DFT results

MS1 predicts that the (101) surface of SrRuGa [P4/nmm] (15.1 Å film) has a work function of 3.67 eV.